Simulation summary

compound  symmetry  functional  result
Na2Cu2Zr3S8  C2/m, #12  DFT-r2SCAN  average Bader volume of Na 9.8 Å^3; average Bader volume of Cu 12.4 Å^3; average Bader volume of Zr 12.4 Å^3; average Bader volume of S 28.4 Å^3
PtAuGa  Imm2, #44  DFT-r2SCAN  average Bader volume of Pt 19.3 Å^3; average Bader volume of Au 20.6 Å^3; average Bader volume of Ga 11.9 Å^3
Fe2Rh3Ir4  C2/m, #12  DFT-r2SCAN  average Bader volume of Fe 10.2 Å^3; average Bader volume of Rh 14.2 Å^3; average Bader volume of Ir 15.3 Å^3
Hf4AlGeC2  P-6m2  DFT-r2SCAN  average Bader volume of Hf 13.6 Å^3; average Bader volume of Al 24.1 Å^3; average Bader volume of Ge 23.2 Å^3; average Bader volume of C 13.8 Å^3
Cs2LaNpSe4  P-3m1  r²SCAN+rVV10  average Bader volume of Cs 38.7 Å^3; average Bader volume of La 22.3 Å^3; average Bader volume of Np 23.1 Å^3; average Bader volume of Se 38.9 Å^3
Ti2InC  R-3m, #166  DFT-r2SCAN  average Bader volume of Ti 10.2 Å^3; average Bader volume of In 26.0 Å^3; average Bader volume of C 13.7 Å^3
Ca2La3Sb3O14  R-3m, #166  DFT-r2SCAN  average Bader volume of Ca 11.7 Å^3; average Bader volume of La 18.2 Å^3; average Bader volume of Sb 9.2 Å^3; average Bader volume of O 14.3 Å^3
Sn4As3Se  Cmmm  r²SCAN+rVV10  average Bader volume of Sn 22.0 Å^3; average Bader volume of As 25.9 Å^3; average Bader volume of Se 27.5 Å^3